Calculated properties

Formula	Space group	System	Functional	q_Bader(Cd) averaged over 3 atoms 3.2 Å from the defect center [e]	q_Bader(Te) averaged over 3 atoms 3.6 Å from the defect center [e]	q_Bader(Te) averaged over 5 atoms 4.8 Å from the defect center [e]	q_Bader(Te) averaged over 3 atoms 5.6 Å from the defect center [e]	q_Bader(Cd) averaged over 2 atoms 6.0 Å from the defect center [e]
zinc-blende CdTe	F-43m	In on Cd's site next to P on Te's site, charge 0	r2SCAN	0.61	-0.61	-0.60	-0.60	0.60